Calculated properties

gaseous Bi(NMe2)3 (name: tris(dimethylamido)bismuth) was studied in binary-encounter-Bethe (BEB) theory on Hartree-Fock orbitals with an ωB97M-V threshold (remark: not checked against measurements), where its maximum total ionisation cross section by electron impact equals 28.6 Å² and its electron impact energy at maximum σ_ion equals 72 eV.
Within PBE0-D3(BJ)//ωB97X-D3(BJ), the gas-phase dissociative electron attachment e⁻ + GaBr3(SMe2) → GaBr2(SMe2)⁻ + Br (remark: not checked against measurements) is found to have a thermochemical threshold E_th(0 K) of 1.21 eV.
the gas-phase reaction MoOI3 → MoI3 + O was studied in a collision-limit estimate on ωB97M-V//PBE0-D3(BJ) with Lindemann falloff (remark: not checked against measurements), where its log k upper limit (base 10, k in s⁻¹) at 300 °C and 100 Pa N2 equals -35.6.
Within RPBE//r2SCAN+rVV10, the etch step (*O)3ZrF + HCl(g) → (*O)2ZrClF···*OH (HCl adding across the Zr-O back bond; Zr in place of the reacting Si atom) on single-silanol-terminated (101) surface of α-cristobalite SiO2 with a hydroxyl density of 4.9 nm⁻² (1.63 nm² cell) (remark: r2SCAN+rVV10 missed its lab check on barriers) is found to have a transition state energy E_TS referenced to the free reactants of 0.28 eV and a reverse activation energy of 0.41 eV.